DFT results

MoW5C3Si3 (P31m) by PBE (remark: doubtful: it includes the strain energy of another functional's geometry) => ΔE_mix vs. P-6m2 Mo2CSi and P-6m2 W2CSi -2.268 meV/atom